Task: estimate the HSE result for stannite Cu2HgSiTe4 in I-42m.
Answer: calculated maximum gap around the Fermi energy 0.939 eV and calculated energy separation between the highest filled and lowest empty states 0.939 eV

Task: estimate the HSE result for Cd1 O6 Sn1 Zn3 in R3m.
Answer: calculated maximum gap around the Fermi energy 1.340 eV and calculated energy separation between the highest filled and lowest empty states 1.340 eV

Task: estimate the GGA-PBEsol result for a carbon-for-nitrogen substitution (site 4 of 4) in ordered MgSn0.5Si0.5N2 in P2_1 (sublattice concentration 1/16) (remark: doubtful).
Answer: calculated maximum gap around the Fermi energy 1.278 eV

Task: estimate the WC result for a cadmium-for-zinc substitution in Al2 Te4 Zn1 in P-42m (sublattice concentration 1/4).
Answer: calculated maximum gap around the Fermi energy 1.478 eV and calculated energy separation between the highest filled and lowest empty states 1.478 eV